First-principles data

| formula | space group | case | theory | remark | residual resistivity ρ_0 [μΩ cm] | residual electrical resistivity normalized by defect concentration [μΩ cm per % of sites] |
|---|---|---|---|---|---|---|
| RuAl (ruthenium aluminide) | No. 221 | Re randomly substituted for Al, Al-site fraction 24%, overall site fraction 11.8/100, no phonons, direction-averaged | r²SCAN + Kubo-Greenwood on PBEsol geometries | - | 203 | 17 |
| NiSi (nickel monosilicide) | No. 62 | Ti randomly substituted for Ni, Ni-site fraction 24%, overall site fraction 12.0/100, no phonons, direction-averaged | LDA + Kubo-Greenwood on PBEsol geometries | the lattice partly rebuilt itself on relaxing; a cell changed shape, which a film might not allow | 189 | 16 |
| WC (tungsten carbide) | No. 187 | Ti randomly substituted for W, W-site fraction 24%, overall site fraction 11.8/100, no phonons, direction-averaged | PBEsol + Kubo-Greenwood | - | 98.7 | 8.4 |
| W | Im-3m | randomly placed Rh atoms on W sites, 12.0 per 100 lattice sites, atoms at rest, averaged over directions | PBEsol + Kubo-Greenwood | - | 53.7 | 4.5 |
| IrAl | Pm-3m | randomly placed interstitial N atoms, 6.1 per 100 lattice sites, begun on the site that a learned potential chose, atoms at rest, averaged over directions | LDA + Kubo-Greenwood on PBEsol geometries | not checked against measurements; spin-orbit coupling, which is left out, would probably raise it; the interstitials may not be on their most stable site; another site could change it twofold or more; many interstitials left their starting site | 117 | 19 |
| Al3Sc (scandium trialuminide) | No. 221 | Ti randomly substituted for Sc, Sc-site fraction 12%, overall site fraction 2.9/100, no phonons, direction-averaged | PBEsol + Kubo-Greenwood | over 15% unsure, as the sampled cells differ; the extrapolation to zero broadening is over 20% unsure | 6.6 | 2.3 |
| Cu (copper) | No. 225 | Zr randomly substituted for Cu, 12.0 defects per 100 lattice sites, static lattice, directionally averaged | r²SCAN + Kubo-Greenwood on PBEsol geometries | - | 115 | 9.6 |
| CuAl2 | I4/mcm | randomly placed Zn atoms on Al sites, 24.8 per 100 lattice sites, or 37% of the Al sites, atoms at rest, averaged over directions | LDA + Kubo-Greenwood on PBEsol geometries | - | 9.1 | 0.37 |